| crystal | symmetry | theory | result |
|---|---|---|---|
| Ac2Nb2O7 | Fd-3m, No. 227 | r2SCAN | width of the transparency window above the lowest plasmon 0.00 eV; CIE 1976 a,b chroma 5; lightness in CIE L*a*b* colour space 42; a* (+ red, − green) -4; b* color value (+ yellow, − blue) -3; smallest eigenvalue of the plasma frequency tensor 0.81 eV |
| Li4NbO4 | I4/m | r2SCAN | width of the transparency window above the lowest plasmon 5.00 eV; energy width of the hyperbolic regime 3.04 eV; CIE 1976 a,b chroma 1; lightness in CIE L*a*b* colour space 70; a* (+ red, − green) -1; b* color value (+ yellow, − blue) 1 |
| K2Nd3Te2Se2S | R3m | r2SCAN+rVV10 | width of the transparency window above the lowest plasmon 0.67 eV; energy width of the hyperbolic regime 0.62 eV; CIE 1976 a,b chroma 25; lightness in CIE L*a*b* colour space 48; a* (+ red, − green) 24; b* color value (+ yellow, − blue) -7 |
| Mg4Pd4GeSb3 | P-43m | r2SCAN+rVV10 | width of the transparency window above the lowest plasmon 0.06 eV; energy width of the hyperbolic regime 0.00 eV; CIE 1976 a,b chroma 55; lightness in CIE L*a*b* colour space 74; a* (+ red, − green) 32; b* color value (+ yellow, − blue) 45 |
| Ba8O7 | R-3m, No. 166 | r2SCAN | width of the transparency window above the lowest plasmon 0.00 eV; energy width of the hyperbolic regime 0.00 eV; CIE 1976 a,b chroma 6; lightness in CIE L*a*b* colour space 34; a* (+ red, − green) -1; b* color value (+ yellow, − blue) -6 |
| Bi4Sc2In6Ga4O21 | Cm, No. 8 | r2SCAN | width of the transparency window above the lowest plasmon 0.16 eV; energy width of the hyperbolic regime 0.75 eV; CIE 1976 a,b chroma 21; lightness in CIE L*a*b* colour space 49; a* (+ red, − green) -21; b* color value (+ yellow, − blue) -3 |
| Ti4ON3 | Pm-3m, No. 221 | r2SCAN | width of the transparency window above the lowest plasmon 0.00 eV; energy width of the hyperbolic regime 0.00 eV; CIE 1976 a,b chroma 19; lightness in CIE L*a*b* colour space 92; a* (+ red, − green) -2; b* color value (+ yellow, − blue) 19 |
| K2C6F | P-3m1, No. 164 | r2SCAN | width of the transparency window above the lowest plasmon 0.92 eV; energy width of the hyperbolic regime 1.42 eV; CIE 1976 a,b chroma 48; lightness in CIE L*a*b* colour space 80; a* (+ red, − green) -15; b* color value (+ yellow, − blue) 46 |